Relaxed structures from a DFT study of an As dangling bond (backed by one As, one Ga and one In) near the interface of Al2O3 on As-terminated In0.5Ga0.5As(001)

They can include metastable forms and reference structures, such as a clean host or a free molecule. Learned potentials proposed many of the starting structures, and made any amorphous part.

A reaction's end (Al58As56ClGa24H5In24O81), relaxed in r2SCAN:
249
Lattice="11.849 0 0 0 11.7451 0 -0.5169 -0.4714 31.2563" pbc="T T T"
As 0.909 0.74 0.232
As 7.937 2.071 0.239
As 4.137 4.715 0.225
As 8.106 7.74 0.265
As 10.653 4.866 0.408
H 5.242 5.746 0.401
As 0.677 6.527 0.49
As 9.591 9.703 0.637
As 3.467 9.378 0.664
In 11.8 2.778 1.551
In 5.796 8.732 1.551
Ga 2.647 11.5 1.603
Ga 8.517 0.018 1.733
In 5.722 2.962 1.678
Ga 2.62 5.737 1.901
Ga 9.003 5.959 1.865
In 11.693 8.634 1.874
As 4.104 1.333 3.007
As 10.078 1.41 3.094
As 7.387 4.436 3.106
As 4.182 7.214 3.177
As 7.248 10.195 3.202
As 1.412 4.136 3.29
As 1.391 10.161 3.295
As 10.136 7.314 3.508
In 5.653 -0.054 4.625
Ga 8.689 2.856 4.558
In 11.587 11.655 4.648
Ga 2.848 2.753 4.662
In 5.717 5.744 4.676
Ga 2.805 8.67 4.657
In 11.716 5.669 4.761
Ga 8.649 8.782 4.751
As 1.418 1.328 6.111
As 7.318 1.394 6.058
As 4.165 4.237 6.145
As 10.015 4.259 6.141
As 1.447 7.22 6.142
As 7.28 7.261 6.145
As 4.119 10.186 6.125
As 10.037 10.218 6.177
Ga 8.671 -0.05 7.566
In 5.764 2.809 7.618
In 11.673 2.816 7.574
Ga 2.789 5.741 7.564
Ga 8.666 5.786 7.574
In 5.709 8.737 7.62
In 11.662 8.698 7.583
Ga 2.758 11.625 7.6
As 10.053 1.37 9.036
As 1.404 4.32 9.032
As 4.111 7.216 9.035
As 10.034 7.247 9.046
As 7.333 10.224 9.042
As 4.137 1.351 9.07
As 7.32 4.331 9.071
As 1.395 10.171 9.07
In 5.771 -0.075 10.548
In 11.654 -0.078 10.517
Ga 2.777 2.866 10.485
Ga 8.719 2.858 10.479
In 5.679 5.776 10.534
In 11.62 5.758 10.5
Ga 2.747 8.66 10.498
Ga 8.677 8.746 10.506
As 1.377 1.464 11.944
As 7.285 7.265 11.95
As 4.186 10.102 11.902
As 7.363 1.458 11.988
As 4.112 4.289 12.029
As 10.072 4.254 11.99
As 1.343 7.222 11.979
As 10.059 10.213 11.987
Ga 2.831 -0.076 13.184
Ga 8.621 5.724 13.326
Ga 8.765 0.023 13.428
Ga 2.655 5.722 13.447
In 5.786 2.892 13.528
In 5.719 8.687 13.516
In 11.614 8.705 13.464
In -0.164 2.884 13.573
As 4.125 1.297 14.745
As 1.419 10.376 14.673
As 9.902 7.15 14.792
As 7.357 10.349 14.811
As 3.988 7.179 14.875
As 7.331 4.448 15.019
As 10.097 1.438 15.092
As 1.376 4.329 15.148
Ga 2.908 9.045 16.128
Ga 8.53 8.704 16.184
In 5.647 -0.1 16.348
Ga 2.802 2.569 16.399
In 0.051 0.057 16.496
Ga 8.705 2.995 16.5
In 5.49 5.722 16.493
In 11.461 5.856 16.477
As 0.532 8.298 17.058
As 10.588 9.663 17.446
As 6.5 7.983 17.513
As 4.625 3.49 17.722
H 8.464 0.364 17.754
As 2.195 0.622 17.83
As 7.348 1.393 17.794
As 4.641 9.703 17.79
As 10.034 4.498 18.266
Cl 2.833 6.79 18.428
Al 3.097 4.695 18.994
H 11.145 7.407 19.356
O 1.485 4.551 19.796
O 6.876 5.904 19.821
O 9.65 11.378 19.751
O -0.028 1.871 19.942
Al -0.075 3.66 19.88
H 11.466 6.994 19.888
Al 6.899 7.845 19.928
Al 8.632 5.705 19.983
Al 1.544 0.983 20.172
O 6.908 9.624 20.181
O 4.601 0.398 20.263
Al 7.417 1.754 20.261
O 8.748 7.493 20.409
Al 10.391 0.972 20.506
O 9.127 2.276 20.499
Al 8.328 10.638 20.538
O 3.882 5.111 20.611
O 6.039 2.819 20.697
Al 5.64 10.856 20.687
Al 4.397 2.004 20.758
Al 5.501 5.737 20.915
O 7.16 0.155 21
O 2.618 2.198 20.978
Al 2.183 5.735 21.15
O 5.472 7.51 21.126
O 1.015 -0.277 21.239
O 2.655 7.429 21.546
O 11.156 3.79 21.583
O 8.751 4.932 21.6
O 0.434 6.285 21.682
Al 9.82 8.203 21.706
O -0.33 8.788 21.929
O 9.11 9.83 21.906
Al 9.338 3.279 21.989
O 4.713 10.033 22.032
Al 4.149 8.287 22.064
O 10.443 0.705 22.302
O 6.262 5.113 22.432
Al 0.614 10.306 22.413
O 4.43 2.645 22.544
Al 6.146 3.311 22.465
Al 1.083 7.757 22.476
O 7.763 2.509 22.594
O 1.993 4.614 22.554
Al 2.641 2.986 22.667
Al 0.206 4.866 22.669
Al 7.926 5.855 22.943
O 9.261 7.122 23.014
O 1.902 9.335 23.1
Al 9.709 10.826 23.239
Al 11.335 1.771 23.416
O 1.162 2.324 23.403
Al 4.777 10.95 23.614
O 10.052 2.967 23.674
O 5.874 0.707 23.774
O 4.121 7.699 23.772
O 11.389 10.729 23.847
O 8.443 -0.006 24.021
Al 7.453 1.467 24.012
O 3.509 0.483 24.129
O 1.244 7.213 24.174
O 6.145 3.104 24.33
O 11.442 5.096 24.34
O 7.088 7.018 24.275
Al 4.614 1.92 24.435
O 8.308 4.817 24.396
O 6.118 9.967 24.393
Al 2.578 8.509 24.613
O 9.036 9.407 24.551
O 3.193 3.221 24.657
Al 8.794 7.684 24.654
Al 5.397 7.141 24.832
Al 9.942 4.258 24.909
O 3.75 9.937 24.878
Al 7.696 10.425 24.984
O -0.16 1.399 25.142
Al 6.681 4.591 25.122
Al 1.495 2.372 25.249
O 5.114 5.427 25.28
Al -0.167 -0.329 25.449
Al 0.841 5.943 25.381
Al 2.996 -0.33 25.687
O 7.916 1.637 25.806
Al 3.603 4.55 25.812
O 2.517 5.866 25.991
O 9.578 6.918 25.97
Al 5.302 9.815 26.015
O 1.331 10.703 25.959
O 2.42 1.262 26.31
O 4.936 1.93 26.271
O 0.978 3.714 26.252
O 5.326 8.056 26.356
O 2.243 8.408 26.373
O 10.258 -0.072 26.509
O 9.861 3.425 26.455
Al 9.565 1.616 26.581
O 7.089 10.239 26.621
Al 6.563 2.285 26.755
O 6.821 4.052 26.767
O 4.395 11.082 26.899
O 0.312 6.626 26.952
Al 10.609 7.483 27.245
O 11.148 9.181 27.293
Al 1.133 9.516 27.377
Al 3.498 1.992 27.541
O 3.508 3.809 27.472
Al 2.161 6.944 27.509
Al 1.106 3.632 28.002
Al 10.597 10.745 28.02
Al 5.211 7.584 28.088
Al 9.691 3.665 28.295
O 3.84 6.495 28.299
Al 7.662 9.99 28.287
O 9.392 1.884 28.362
O 6.9 1.978 28.424
Al 6.758 4.796 28.364
O 6.589 6.531 28.448
O 8.364 8.434 28.393
O 0.436 11.082 28.396
O 1.833 2.097 28.627
O 11.347 4.073 28.693
O 1.693 5.244 28.737
O 1.76 8.399 28.702
Al 4.735 11.184 28.663
O 8.465 4.864 28.775
O 10.325 6.724 28.843
O 4.694 9.127 28.811
O 9.033 11.066 28.766
O 4.441 1.301 28.917
Al 3.62 4.848 28.993
O 6.526 11.145 29.041
Al 8.43 6.823 29.099
Al 8.01 0.78 29.208
O 5.424 4.05 29.233
O 2.949 11.003 29.186
Al -0.09 5.707 29.343
Al 1.528 0.427 29.351
Al 3.046 9.244 29.606
Al 5.673 2.307 29.696
H 9.499 9.419 30.464

A reaction's end (Al58As56ClGa24H5In24O81), relaxed in r2SCAN:
249
Lattice="11.849 0 0 0 11.7451 0 -0.5169 -0.4714 31.2563" pbc="T T T"
As 0.898 0.745 0.243
As 7.944 2.094 0.208
As 4.154 4.757 0.235
As 8.11 7.783 0.268
As 10.659 4.909 0.432
H 5.258 5.79 0.4
As 0.691 6.559 0.507
As 9.596 9.748 0.632
As 3.454 9.389 0.671
In 11.806 2.804 1.552
In 5.794 8.77 1.555
Ga 2.643 11.519 1.615
Ga 8.518 0.056 1.734
In 5.739 2.987 1.665
Ga 2.629 5.774 1.914
Ga 9.009 6.004 1.881
In 11.702 8.675 1.868
As 4.106 1.371 3.008
As 10.075 1.449 3.103
As 7.388 4.471 3.112
As 4.183 7.253 3.197
As 7.245 10.236 3.209
As 1.414 4.17 3.298
As 1.388 10.192 3.317
As 10.14 7.369 3.518
In 5.649 -0.013 4.632
Ga 8.688 2.896 4.571
In 11.581 -0.051 4.66
Ga 2.85 2.791 4.669
In 5.718 5.776 4.687
Ga 2.803 8.705 4.68
In 11.716 5.711 4.762
Ga 8.647 8.828 4.762
As 1.415 1.372 6.123
As 7.311 1.437 6.075
As 4.116 10.232 6.144
As 4.159 4.278 6.163
As 10.014 4.306 6.154
As 1.439 7.256 6.166
As 7.279 7.302 6.156
As 10.028 10.264 6.197
Ga 2.752 -0.072 7.617
Ga 8.66 -0.004 7.588
In 5.757 2.851 7.638
In 11.672 2.862 7.586
Ga 2.784 5.78 7.589
Ga 8.664 5.832 7.589
In 11.652 8.742 7.601
In 5.709 8.78 7.633
As 4.126 1.399 9.099
As 10.047 1.421 9.054
As 1.395 4.361 9.063
As 7.312 4.379 9.088
As 4.107 7.266 9.054
As 10.021 7.295 9.072
As 1.385 10.222 9.086
As 7.321 10.27 9.072
In 11.638 -0.032 10.536
Ga 2.764 2.908 10.522
Ga 8.711 2.91 10.497
In 11.611 5.809 10.524
Ga 2.743 8.717 10.511
Ga 8.665 8.794 10.537
In 5.751 -0.035 10.58
In 5.675 5.825 10.553
As 4.155 10.155 11.947
As 1.358 1.498 11.98
As 7.363 1.498 12.004
As 10.05 4.319 12.017
As 1.333 7.292 11.992
As 7.259 7.326 11.99
As 10.057 10.251 12.024
As 4.099 4.352 12.056
Ga 2.785 -0.046 13.255
Ga 8.611 5.803 13.361
Ga 8.756 0.063 13.455
In 5.786 2.939 13.526
Ga 2.642 5.807 13.46
In -0.216 8.769 13.511
In -0.192 2.93 13.582
In 5.689 8.745 13.564
As 4.108 1.368 14.743
As 9.923 7.213 14.843
As 1.42 10.397 14.789
As 3.945 7.249 14.949
As 7.337 10.399 14.857
As 7.303 4.513 15.029
As 10.095 1.466 15.114
As 1.351 4.422 15.119
Ga 8.512 8.74 16.214
Ga 2.806 2.748 16.333
Ga 2.823 9.019 16.308
In 5.569 -0.058 16.36
Ga 8.676 3.034 16.465
In 5.478 5.791 16.521
In 11.458 5.888 16.536
In 0.086 0.154 16.558
As 10.721 9.613 17.346
As 0.622 8.149 17.499
As 6.513 8.006 17.558
H 8.391 0.407 17.706
As 7.287 1.453 17.736
As 4.596 3.61 17.703
As 2.187 0.933 17.846
As 4.677 9.725 17.872
As 10.013 4.475 18.233
H 3.243 6.575 18.378
H 3.135 7.234 18.713
Al 3.028 3.874 19.456
O 9.581 11.302 19.626
Al -0.127 3.634 19.836
O 1.427 4.581 19.765
O 6.899 5.859 19.824
O -0.051 1.802 19.928
Al 8.662 5.656 19.983
Al 6.914 7.773 19.965
Cl 1.368 10.399 20.08
Al 7.397 1.73 20.178
O 6.883 9.54 20.203
Al 1.554 0.993 20.324
O 4.438 0.308 20.406
Al 10.292 0.934 20.351
O 9.09 2.253 20.433
O 8.78 7.44 20.411
O 3.859 5.106 20.525
Al 8.278 10.585 20.486
Al 5.566 10.76 20.614
O 6.043 2.747 20.748
O 2.762 2.48 20.754
O 7.087 0.117 20.858
Al 4.471 1.897 20.92
Al 5.491 5.674 20.885
Al 2.159 5.817 21.055
O 5.444 7.443 21.119
O 2.606 7.51 21.399
O 11.193 3.743 21.53
O 8.798 4.817 21.553
O 0.437 6.21 21.709
Al 9.771 8.188 21.764
O 11.458 8.779 21.9
O 9.037 9.818 21.89
Al 9.421 3.164 22.001
Al 4.112 8.262 22.037
O 4.715 9.981 22.027
O 1.046 0.507 22.058
O 10.357 0.627 22.126
Al 0.689 10.441 22.334
O 6.297 5.053 22.393
Al 1.016 7.777 22.413
Al 6.224 3.26 22.522
O 7.826 2.439 22.627
O 4.447 2.622 22.604
O 2.254 4.874 22.562
Al 0.385 4.681 22.706
Al 2.786 3.265 22.841
Al 8 5.688 22.897
Al -0.151 1.608 23.042
O 9.12 7.081 23.024
O 1.906 9.382 23.03
Al 9.731 10.924 23.076
O 1.107 2.901 23.312
O 10.241 2.768 23.61
Al 4.788 10.934 23.594
O 4.071 7.672 23.744
O 5.915 0.708 23.765
O 11.325 10.631 23.762
O 8.472 -0.101 24.041
Al 7.523 1.394 24.032
O 3.554 0.494 24.148
O 1.18 7.336 24.147
O 8.429 4.671 24.324
O -0.364 5.086 24.327
O 6.171 3.154 24.362
O 6.109 9.93 24.362
Al 4.671 1.907 24.48
O 7.022 6.678 24.485
Al 2.533 8.569 24.579
O 8.96 9.208 24.641
O 0.283 1.183 24.73
O 3.203 3.211 24.683
Al 8.732 7.51 24.738
Al 10.065 4.078 24.818
Al 5.284 7.074 24.861
O 3.751 9.938 24.856
Al 7.707 10.307 24.955
Al 6.723 4.745 25.086
Al 1.53 2.348 25.244
O 5.011 5.381 25.315
Al 0.745 6.103 25.334
Al -0.097 11.361 25.303
Al 3.009 -0.333 25.691
O 7.916 1.613 25.809
Al 3.539 4.548 25.861
O 1.358 10.641 25.924
O 2.383 5.807 25.971
Al 5.299 9.798 25.994
O 9.559 6.815 26.055
O 2.46 1.24 26.344
O 4.95 1.953 26.291
O 0.912 3.533 26.327
O 5.29 8.042 26.347
O 10.44 0.091 26.439
O 9.899 3.368 26.428
O 2.265 8.372 26.354
Al 9.519 1.618 26.62
O 7.066 10.207 26.595
Al 6.578 2.374 26.701
O 6.867 4.134 26.731
O 4.404 11.056 26.899
O 0.275 6.694 26.957
O 11.138 9.223 27.247
Al 10.552 7.526 27.287
Al 1.14 9.489 27.35
O 3.474 3.796 27.5
Al 2.126 6.921 27.495
Al 3.503 1.979 27.574
Al 10.658 10.817 27.938
Al 1.089 3.584 28.044
Al 5.189 7.581 28.082
Al 7.701 9.982 28.231
Al 9.693 3.686 28.264
Al 6.765 4.832 28.344
O 3.824 6.475 28.26
O 9.377 1.909 28.385
O 6.904 2.008 28.372
O 8.438 8.432 28.358
O 0.486 11.069 28.394
O 6.589 6.566 28.464
O 9.058 11.107 28.624
O 1.861 2.079 28.691
O 11.333 4.072 28.726
O 1.671 5.242 28.74
O 1.767 8.398 28.69
Al 4.761 11.172 28.66
O 8.472 4.885 28.771
O 4.7 9.117 28.827
O 4.471 1.289 28.927
O 10.339 6.745 28.893
Al 3.609 4.849 28.998
O 6.568 11.136 29.018
Al 8.446 6.833 29.108
Al 7.995 0.784 29.161
O 5.43 4.067 29.208
O 2.985 11.004 29.217
Al 1.554 0.407 29.372
Al -0.093 5.708 29.362
Al 3.047 9.243 29.604
Al 5.7 2.326 29.66
H 9.482 9.486 30.454

A reaction's end (Al58As56ClGa24H5In24O81), relaxed in r2SCAN:
249
Lattice="11.849 0 0 0 11.7451 0 -0.5169 -0.4714 31.2563" pbc="T T T"
As 0.924 0.736 0.225
As 7.953 2.077 0.236
As 4.141 4.712 0.212
As 8.118 7.737 0.261
As 10.654 4.846 0.403
H 5.246 5.739 0.402
As 0.676 6.51 0.49
As 3.475 9.364 0.647
As 9.602 9.699 0.634
In 5.803 8.724 1.547
In 11.808 2.764 1.554
Ga 2.654 11.482 1.598
Ga 8.527 0.012 1.728
In 5.728 2.95 1.669
Ga 2.626 5.722 1.897
Ga 9.01 5.945 1.86
In 11.699 8.618 1.873
As 4.114 1.316 3
As 10.088 1.393 3.096
As 7.393 4.421 3.103
As 4.191 7.198 3.172
As 7.26 10.184 3.197
As 1.423 4.12 3.29
As 1.399 10.142 3.293
As 10.144 7.297 3.507
In 5.662 -0.071 4.622
Ga 8.696 2.839 4.558
In 11.592 11.63 4.649
Ga 2.858 2.731 4.658
In 5.721 5.723 4.675
Ga 2.815 8.649 4.656
Ga 8.659 8.766 4.748
In 11.726 5.653 4.76
As 1.431 1.301 6.107
As 7.329 1.372 6.059
As 4.177 4.209 6.147
As 10.028 4.238 6.139
As 1.463 7.195 6.146
As 7.293 7.238 6.138
As 4.132 10.163 6.122
As 10.046 10.193 6.184
Ga 8.677 -0.073 7.573
In 5.774 2.779 7.625
In 11.685 2.787 7.568
Ga 2.802 5.709 7.57
Ga 8.68 5.766 7.569
In 5.722 8.709 7.614
In 11.677 8.671 7.587
Ga 2.768 11.595 7.599
As 10.068 1.344 9.037
As 1.418 4.279 9.036
As 4.132 7.186 9.036
As 7.34 10.191 9.047
As 4.147 1.312 9.074
As 7.335 4.31 9.065
As 10.052 7.215 9.051
As 1.414 10.139 9.076
In 11.663 -0.113 10.517
Ga 2.783 2.817 10.494
Ga 8.734 2.843 10.471
In 5.7 5.747 10.538
In 11.632 5.713 10.502
Ga 2.767 8.621 10.505
Ga 8.703 8.726 10.507
In 5.755 -0.138 10.561
As 7.38 1.411 11.948
As 4.176 10.05 11.95
As 1.385 1.413 11.958
As 10.09 4.216 12.007
As 4.127 4.253 12.024
As 1.363 7.173 11.973
As 7.313 7.239 11.952
As 10.083 10.177 11.996
Ga 2.792 -0.143 13.239
Ga 8.67 5.73 13.332
Ga 8.785 0.017 13.415
In 5.806 2.821 13.48
Ga 2.667 5.676 13.45
In -0.201 8.658 13.463
In 5.769 8.652 13.535
In -0.149 2.829 13.589
As 4.121 1.263 14.732
As 1.397 10.293 14.737
As 9.96 7.136 14.829
As 7.402 10.33 14.793
As 4.008 7.151 14.887
As 7.384 4.373 14.986
As 10.132 1.374 15.106
As 1.396 4.27 15.167
In 5.23 5.247 16.239
Ga 2.8 8.938 16.227
Ga 8.815 8.872 16.166
In 5.672 -0.112 16.311
Ga 2.712 2.398 16.411
Ga 8.74 2.932 16.503
In 11.516 5.835 16.501
In -0.106 -0.201 16.574
H 6.209 6.932 17.032
As 0.642 8.104 17.455
As 6.659 8.289 17.569
H 8.475 0.33 17.75
As 2.093 0.487 17.826
As 7.363 1.36 17.796
As 4.546 3.242 17.788
As 10.53 9.546 17.826
As 4.584 9.781 17.802
As 10.033 4.516 18.266
Cl 3.328 6.708 18.347
H 0.904 7.887 18.924
Al 3.153 4.649 19.025
O 9.611 -0.241 19.763
O 1.505 4.642 19.75
O 6.875 5.957 19.793
O -0.009 1.94 19.942
Al -0.066 3.729 19.872
Al 8.635 5.735 19.973
Al 6.921 7.884 19.961
Al 1.548 1.018 20.156
O 6.923 9.666 20.208
O 4.598 0.429 20.271
Al 7.437 1.781 20.262
O 8.77 7.512 20.418
Al 10.401 1.058 20.514
O 9.13 2.349 20.504
Al 8.339 10.694 20.549
O 3.899 5.087 20.649
Al 4.409 2.043 20.74
O 6.059 2.851 20.69
Al 5.646 10.897 20.697
O 2.624 2.255 20.939
Al 5.51 5.768 20.908
O 7.156 0.196 21.025
Al 2.187 5.759 21.137
O 5.485 7.541 21.133
O 1.018 -0.223 21.243
O 2.668 7.456 21.495
O 11.161 3.846 21.576
O 8.749 4.979 21.597
O 0.428 6.337 21.628
Al 9.838 8.244 21.698
O -0.312 8.831 21.897
O 9.135 9.874 21.899
Al 9.339 3.334 21.996
O 4.717 10.065 22.03
Al 4.151 8.323 22.051
O 10.451 0.763 22.306
O 6.271 5.15 22.423
Al 1.095 7.797 22.43
Al 0.626 10.346 22.4
O 4.431 2.676 22.53
Al 6.151 3.346 22.458
O 1.972 4.652 22.541
O 7.773 2.553 22.603
Al 2.643 3.027 22.646
Al 0.19 4.942 22.652
Al 7.932 5.903 22.94
O 9.281 7.163 23.013
O 1.924 9.366 23.064
Al 9.722 10.874 23.232
Al 11.346 1.826 23.413
O 1.183 2.342 23.395
Al 4.784 10.984 23.608
O 10.067 3.026 23.672
O 5.88 0.742 23.769
O 4.121 7.726 23.754
O 11.402 10.761 23.835
O 8.45 0.031 24.015
Al 7.457 1.501 24.008
O 3.517 0.514 24.124
O 1.253 7.25 24.132
O 6.141 3.14 24.322
O 11.443 5.153 24.33
O 7.095 7.07 24.254
Al 4.618 1.954 24.426
O 8.309 4.862 24.395
O 6.127 10.003 24.387
O 9.05 9.447 24.547
O 3.202 3.258 24.647
Al 8.804 7.725 24.648
Al 2.585 8.543 24.59
Al 5.404 7.177 24.814
Al 9.946 4.311 24.911
O 3.756 9.966 24.868
Al 7.706 10.46 24.978
O -0.16 1.439 25.136
Al 6.684 4.618 25.117
Al 1.509 2.404 25.239
O 5.123 5.465 25.27
Al -0.158 -0.29 25.436
Al 0.847 6.001 25.357
Al 3.004 -0.3 25.679
O 7.925 1.673 25.799
Al 3.609 4.586 25.801
O 1.338 10.734 25.944
O 2.518 5.898 25.97
O 9.579 6.951 25.967
Al 5.311 9.845 26.007
O 0.983 3.735 26.245
O 2.429 1.292 26.303
O 4.944 1.959 26.265
O 5.331 8.086 26.342
O 2.24 8.435 26.348
O 10.267 -0.041 26.498
O 9.865 3.466 26.451
Al 9.579 1.652 26.566
O 7.099 10.263 26.614
Al 6.57 2.313 26.753
O 6.824 4.08 26.762
O 0.317 6.665 26.931
O 4.401 11.109 26.891
Al 10.614 7.514 27.241
O 11.154 9.212 27.287
Al 1.139 9.544 27.359
Al 3.508 2.023 27.533
O 3.516 3.841 27.461
Al 2.166 6.973 27.493
Al 1.113 3.658 27.992
Al 10.608 10.779 28.011
Al 5.219 7.611 28.073
O 9.402 1.911 28.35
Al 9.699 3.693 28.291
O 3.847 6.522 28.283
Al 7.674 10.016 28.28
O 6.911 2.01 28.423
Al 6.765 4.825 28.356
O 6.597 6.56 28.436
O 8.376 8.458 28.392
O 0.45 11.114 28.381
O 1.845 2.125 28.623
O 11.356 4.097 28.689
O 1.698 5.278 28.723
O 1.772 8.43 28.683
Al 4.745 11.213 28.655
O 8.472 4.893 28.769
O 10.338 6.748 28.838
O 4.706 9.153 28.799
O 9.045 11.092 28.76
O 4.451 1.329 28.908
Al 3.628 4.877 28.982
O 6.536 11.173 29.03
Al 8.439 6.846 29.093
Al 8.022 0.806 29.199
O 5.431 4.08 29.227
O 2.964 11.029 29.187
Al 1.541 0.452 29.344
Al -0.079 5.729 29.34
Al 3.059 9.268 29.594
Al 5.68 2.336 29.693
H 9.51 9.417 30.461

A reaction's end (Al58As56ClGa24H5In24O81), relaxed in r2SCAN:
249
Lattice="11.849 0 0 0 11.7451 0 -0.5169 -0.4714 31.2563" pbc="T T T"
As 0.914 0.713 0.231
As 4.141 4.71 0.208
As 7.971 2.091 0.251
As 8.114 7.723 0.276
As 10.637 4.819 0.411
H 5.245 5.735 0.412
As 0.661 6.486 0.497
As 3.469 9.337 0.635
As 9.603 9.683 0.645
In 11.802 2.742 1.559
In 5.794 8.708 1.551
Ga 2.648 11.451 1.597
Ga 8.529 0 1.729
In 5.723 2.933 1.669
Ga 2.619 5.705 1.895
Ga 9.003 5.92 1.871
In 11.693 8.592 1.882
As 4.111 1.291 2.991
As 10.088 1.371 3.101
As 7.384 4.4 3.108
As 4.187 7.175 3.17
As 7.261 10.165 3.193
As 1.423 4.098 3.285
As 1.398 10.114 3.295
As 10.139 7.272 3.513
Ga 8.691 2.814 4.557
In 11.591 11.602 4.649
In 5.662 11.655 4.614
Ga 2.856 2.704 4.652
In 5.714 5.703 4.677
Ga 2.813 8.62 4.654
Ga 8.654 8.741 4.75
In 11.725 5.625 4.758
As 1.432 1.272 6.099
As 7.329 1.344 6.057
As 4.174 4.18 6.143
As 10.027 4.209 6.131
As 1.463 7.164 6.142
As 7.291 7.212 6.136
As 4.137 10.134 6.107
As 10.046 10.164 6.183
Ga 8.678 -0.103 7.571
In 5.773 2.752 7.619
In 11.682 2.755 7.557
Ga 2.799 5.677 7.569
Ga 8.678 5.732 7.563
In 11.675 8.636 7.583
In 5.722 8.688 7.607
Ga 2.774 11.56 7.582
As 10.072 1.313 9.03
As 1.413 4.24 9.027
As 4.139 7.158 9.022
As 10.049 7.177 9.041
As 7.339 10.163 9.044
As 4.153 1.271 9.056
As 7.339 4.273 9.06
As 1.427 10.101 9.056
In -0.17 -0.151 10.489
Ga 2.782 2.766 10.468
Ga 8.733 2.801 10.473
In 5.71 5.724 10.523
In 11.624 5.671 10.495
Ga 2.776 8.588 10.492
Ga 8.699 8.685 10.495
In 5.769 -0.151 10.561
As 1.395 1.361 11.947
As 1.373 7.13 11.942
As 4.191 10.025 11.934
As 7.385 1.385 11.971
As 4.13 4.205 11.969
As 10.082 4.178 12.005
As 7.323 7.2 11.954
As 10.096 10.141 11.957
Ga 2.811 -0.183 13.239
Ga 8.815 -0.034 13.399
Ga 2.664 5.596 13.39
Ga 8.661 5.677 13.355
In -0.197 8.616 13.415
In 5.804 2.839 13.479
In 5.771 8.625 13.523
In -0.167 2.757 13.563
As 4.127 1.271 14.714
As 1.395 10.233 14.71
As 4.027 7.029 14.799
As 9.986 7.105 14.804
As 7.486 10.249 14.793
As 7.329 4.384 15.01
As 10.128 1.318 15.118
As 1.387 4.217 15.09
Ga 2.736 8.705 16.047
In 5.825 -0.005 16.186
Ga 8.839 8.753 16.248
Ga 2.771 2.504 16.387
In 11.506 5.736 16.435
Ga 8.718 2.935 16.465
In 5.507 5.671 16.509
In -0.068 11.488 16.568
As 4.828 9.54 17.193
As 0.753 7.915 17.429
As 6.665 7.898 17.441
As 2.134 0.538 17.727
As 4.538 3.525 17.718
H 8.474 0.35 17.776
As 7.365 1.383 17.816
As 10.671 9.432 17.875
As 9.943 4.542 18.241
H 4.472 9.732 18.638
H 1.159 7.671 18.861
Al 2.98 3.941 19.417
O 9.644 -0.263 19.733
O 1.367 4.639 19.754
O 6.802 5.959 19.837
O -0.044 1.972 19.887
Al -0.213 3.749 19.858
Al 6.833 7.899 19.914
Al 1.523 1.049 20.017
Al 8.558 5.747 19.977
Cl 2.938 9.564 20.083
O 6.897 9.692 20.121
O 4.693 0.401 20.244
Al 7.435 1.762 20.28
O 8.718 7.521 20.402
Al 10.401 1.051 20.51
O 9.114 2.338 20.521
O 2.737 2.432 20.5
Al 8.356 10.668 20.5
O 3.779 5.117 20.57
O 6.062 2.822 20.732
Al 4.466 1.975 20.763
Al 5.707 10.903 20.812
Al 5.384 5.831 20.904
O 5.356 7.604 21.04
O 7.229 0.184 21.074
Al 2.068 5.745 21.094
O 1.004 -0.021 21.294
O 11.105 3.823 21.594
O 8.7 4.973 21.593
O 0.285 6.35 21.636
O 2.586 7.306 21.617
Al 9.837 8.234 21.663
O -0.312 8.881 21.846
Al 3.954 8.496 21.882
O 9.117 9.861 21.877
Al 9.306 3.332 22.016
O 4.865 10.126 22.161
O 10.421 0.778 22.3
Al 0.674 10.391 22.321
O 6.192 5.18 22.403
Al 1.043 7.803 22.42
O 4.336 2.665 22.494
Al 6.12 3.373 22.476
O 1.878 4.668 22.532
O 7.754 2.589 22.65
Al 0.094 4.961 22.661
Al 2.672 3.182 22.909
Al 7.885 5.921 22.917
O 9.269 7.162 22.992
O 1.957 9.394 23.01
Al 9.728 10.858 23.205
Al 11.355 1.831 23.388
O 1.218 2.329 23.419
O 10.067 3.032 23.693
O 4.087 7.809 23.69
Al 4.832 11.013 23.687
O 5.902 0.799 23.777
O 11.419 10.759 23.788
O 8.493 0.028 24.049
Al 7.5 1.484 24.009
O 1.166 7.348 24.142
O 3.552 0.542 24.185
O 7.069 7.088 24.223
O 6.047 3.222 24.313
O 8.271 4.88 24.386
O 11.408 5.177 24.359
Al 4.644 1.965 24.487
O 9.07 9.44 24.544
O 6.169 10.074 24.481
Al 8.795 7.72 24.628
Al 2.596 8.585 24.558
O 3.208 3.307 24.68
Al 5.359 7.247 24.746
Al 9.907 4.327 24.925
O 3.771 9.992 24.908
O -0.175 1.413 25.114
Al 6.633 4.681 25.113
Al 7.765 10.468 25.05
Al 1.45 2.351 25.304
O 5.075 5.539 25.277
Al 0.769 6.122 25.348
Al -0.18 -0.322 25.406
Al 3.015 -0.294 25.715
O 7.92 1.705 25.795
Al 3.589 4.646 25.838
O 1.332 10.745 25.935
O 2.425 5.892 25.958
O 9.558 6.966 25.97
Al 5.338 9.866 26.065
O 2.439 1.293 26.342
O 4.954 1.982 26.299
O 0.941 3.656 26.308
O 5.337 8.101 26.323
O 2.234 8.439 26.329
O 10.261 -0.035 26.499
O 9.844 3.483 26.465
Al 9.582 1.665 26.567
O 7.148 10.262 26.681
Al 6.58 2.349 26.768
O 6.8 4.119 26.752
O 4.425 11.138 26.928
O 0.275 6.711 26.955
Al 10.555 7.553 27.274
O 11.144 9.239 27.295
Al 1.133 9.548 27.345
O 3.512 3.863 27.471
Al 2.142 6.986 27.486
Al 3.512 2.043 27.569
Al 1.1 3.648 28.035
Al 5.212 7.616 28.046
Al 10.625 10.81 28.026
O 3.837 6.525 28.246
Al 9.693 3.7 28.308
Al 7.708 10.012 28.341
O 9.412 1.913 28.352
O 6.927 2.031 28.433
Al 6.757 4.854 28.353
O 6.597 6.588 28.439
O 8.434 8.456 28.409
O 0.473 11.13 28.381
O 1.868 2.134 28.67
O 11.346 4.1 28.722
O 1.686 5.291 28.728
O 1.778 8.449 28.672
Al 4.767 11.237 28.689
O 8.461 4.899 28.776
O 4.716 9.154 28.791
O 9.07 11.104 28.799
O 4.472 1.351 28.934
O 10.329 6.747 28.862
Al 3.62 4.896 28.99
Al 8.44 6.845 29.125
O 6.557 11.178 29.073
Al 8.034 0.819 29.217
O 5.434 4.103 29.229
O 2.989 11.044 29.218
Al -0.083 5.741 29.344
Al 1.556 0.452 29.369
Al 3.071 9.274 29.588
Al 5.699 2.366 29.711
H 9.526 9.387 30.474
